SnTi₂ [P6₃/mmc]
functional: r²SCAN
bulk modulus K: 123 GPa

Mo₂TaZr [Fm-3m]
functional: PET-OMAD-S (machine-learned potential)
bulk modulus K: 173 GPa

Cu₃NbS₂Te₂ [Cmm2]
functional: GGA-PBEsol
bulk modulus K: 42 GPa

Al₆Ir₄NbTa [I4/mmm]
functional: PET-OMat-S (machine-learned potential)
bulk modulus K: 191 GPa

Cd₄S₇SeZn₄ [P3m1]
functional: GGA-PBEsol
bulk modulus K: 66 GPa

CsK₂RbSe₂ [P4mm]
functional: PET-MAD-S 1.6 (machine-learned potential)
bulk modulus K: 15 GPa

LiCdPSe4 [I-4]
functional: GGA-PBEsol
bulk modulus K: 22 GPa

NiRu₂ [P-3m1]
functional: PET-OMat-S (machine-learned potential)
bulk modulus K: 247 GPa